[GGA-PBE] rhombohedral N7Sc5Y2 in R-3m, neutral Vac_Sc (site 3 of 3), 42-atom cell (remark: doubtful: the moment doesn't fit the electron count, so bands are partly filled on this k-mesh): M_tot per cell = 1.811 μB, maximum local spin moment = 0.243 μB
[GGA-PBE] Al2CS in R3m, Cl substituting for S, 1 in 7 (remark: doubtful): M_tot per cell = 0.102 μB, maximum local spin moment = 0.002 μB
[GGA-PBEsol] rhombohedral Al2InO6Sc in R3, Zn_Al (site 1 of 2), 1 in 8: M_tot per cell = 1 μB, maximum local spin moment = 0.103 μB
[DFT-LDA] Al3BSb2As2 in Pmm2, Ge substituting for B, 1 in 4 (remark: doubtful): M_tot per cell = 0.258 μB, maximum local spin moment = 0.059 μB